First-principles data

GaInSe<sub>2</sub> in R3m; PET-MAD-S 1.6+D3(BJ) (machine-learned potential); frequency of the lowest Γ-point optical mode (negative values denote imaginary frequencies): 45.41 1/cm
TiWAs2 in Imm2, -0.5% biaxial strain in the (010) plane; PET-OMat-S (machine-learned potential); frequency of the lowest Γ-point optical mode (negative values denote imaginary frequencies): 139.1 1/cm
Cu<sub>2</sub>O<sub>2</sub>Sr in I4<sub>1</sub>/amd, (001) biaxial strain, ε = +1.6%; PBE; frequency of the lowest Γ-point optical mode (negative values denote imaginary frequencies): 52.78 1/cm; ⟨ε<sub>∞</sub>⟩: 5.827; n<sub>avg</sub> (long-wavelength limit, mean over directions): 2.414
SbAlPAs in P3m1; PBEsol; frequency of the lowest Γ-point optical mode (negative values denote imaginary frequencies): 35.83 1/cm
InGaAl2Sb4 in P3m1, -3% biaxial strain in the (0001) plane, other dimensions held; PBEsol; frequency of the lowest Γ-point optical mode (negative values denote imaginary frequencies): 20.87 1/cm
B<sub>2</sub>InN<sub>3</sub> in Cmc2<sub>1</sub>, (100) biaxial strain, ε<sub>∥</sub> = +1.5%, ε<sub>⊥</sub> = 0; PET-OMAD-S (machine-learned potential); frequency of the lowest Γ-point optical mode (negative values denote imaginary frequencies): -76.47 1/cm
KLaNb<sub>2</sub>O<sub>6</sub> in P4/mmm; PBE; frequency of the lowest Γ-point optical mode (negative values denote imaginary frequencies): 43.21 1/cm
Al<sub>2</sub>NP in P3m1, at 10 GPa; PBE; frequency of the lowest Γ-point optical mode (negative values denote imaginary frequencies): 62.44 1/cm
BaCaHf2O6 in P4mm; MACE-MPA-0 (machine-learned potential); frequency of the lowest Γ-point optical mode (negative values denote imaginary frequencies): 67.84 1/cm
As<sub>2</sub>In<sub>3</sub>P in P3m1, +2% [0001] uniaxial strain, lateral dimensions fixed; PET-OMat-S (machine-learned potential); frequency of the lowest Γ-point optical mode (negative values denote imaginary frequencies): 41.26 1/cm
Co<sub>3</sub>Fe<sub>2</sub>Pt in Cmmm; EAM (force field); frequency of the lowest Γ-point optical mode (negative values denote imaginary frequencies): 67.24 1/cm
wurtzite AlP in P6<sub>3</sub>mc, at 1 GPa; PBEsol; frequency of the lowest Γ-point optical mode (negative values denote imaginary frequencies): 95.80 1/cm; ⟨ε<sub>∞</sub>⟩: 8.399 [measured: AlP (F-43m) at ambient pressure: electronic permittivity = 7.54]
In2PAs in P-4m2, -2% biaxial strain in the (100) plane; LDA; frequency of the lowest Γ-point optical mode (negative values denote imaginary frequencies): 52.84 1/cm
wurtzite AsGa in P6<sub>3</sub>mc; PBE; frequency of the lowest Γ-point optical mode (negative values denote imaginary frequencies): 50.52 1/cm
C<sub>2</sub>NbV in P4/mmm; PET-MAD-S 1.6 (machine-learned potential); frequency of the lowest Γ-point optical mode (negative values denote imaginary frequencies): 130.1 1/cm
GeO<sub>4</sub>Si in Cmmm; r2SCAN; frequency of the lowest Γ-point optical mode (negative values denote imaginary frequencies): 196.0 1/cm